First-principles data

When an O atom (bonded to 2 In, 1 Ga and 1 Zn; 2.76 Å from the defect) at an O vacancy holding two H (charge 0; as two H on metals; the missing O was bonded to 1 In and 2 Ga; nearest metals Ga at 2.0 Å, In at 2.1 Å, Ga at 2.5 Å, In at 3.0 Å and Ga at 3.4 Å) in In-Ga-Zn oxide (amorphous, 2:3:1 metal atomic ratio) is calculated with r2SCAN meta-GGA (remark: not checked against measurements; a learned potential made the glass; with the core hole its sign may differ), the initial-state chemical shift of the O 1s binding energy from its mean in the defect-free film is -0.65 eV and the O 1s binding energy shift without final-state effects, relative to the same atom in the absence of the defect is 0.10 eV.

When H_i in 2H-WSe2 (spin-polarized, total moment 0 μB at charge state +1 and 1 μB at charge state 0) is calculated with HSE06 hybrid DFT, the donor level (+1/0) above E_v is 1.16 eV and the donor ionization energy (+1/0) is 0.28 eV.